[HSE06] quartz-type germania, complex of N replacing O and Y replacing Ge, charge +1, spin 1/2, about C1 symmetry, nucleus: Ge with 3 O at 1.73 to 1.79 Å and 1 N at 1.89 Å, part of the defect, 1.89 Å from the atom with the most spin (remark: a lower, rearranged state exists): quadrupole coupling eQVzz/h of ⁷³Ge = 27.2 MHz, field-gradient asymmetry η = 0.78, net spin on the atom (in its Voronoi cell) = 0.002 electrons, net s spin on the atom (in its PAW sphere) = -0.006 electrons, net p spin on the atom (in its PAW sphere) = -0.007 electrons, net d spin on the atom (in its PAW sphere) = 0.005 electrons